Calculated properties

Formula; Space group; Method; Shear modulus [GPa]; Young's modulus [GPa]
Y3O2; P63/mmc; r2SCAN; 36; 94
Ni2RuRe3O11F; P-1; r2SCAN; 100; 257
NaV2O4; Pnma; r2SCAN; 87; 223
YAl2; Fd-3m; PBEsol; 65; 156
TiCo2Be; Fm-3m; r2SCAN; 127; 317
ZrNbCAs; P-6m2; r2SCAN; 127; 312
Ti3Fe9Al4; P4/mmm; r2SCAN; 44; 118
Na9Ag3BiNb3O16; R3m; r2SCAN; 32; 84
CoSn8; P-62m; r2SCAN+rVV10; 9; 25
CsTa3Si6N12; P-62m; r2SCAN; 52; 135
ThZnAsN; P4/nmm; r2SCAN; 46; 116
Zr6Pb3C4; P-6m2; PBEsol; 74; 184
ScHfSn; P4/nmm; r2SCAN; 39; 102
α-VTeO4; -; r2SCAN+U+rVV10; 33; 80
Hf2MoC3; C2/m; r2SCAN; 181; 446
Li4Sr4Sb3As; Pm; r2SCAN; 27; 66